Computed values

r2SCAN meta-GGA gives La3Sc on amorphous ZrO2 (remark: a learned potential made the glass) a metal work function after separation from the dielectric of 2.926 eV.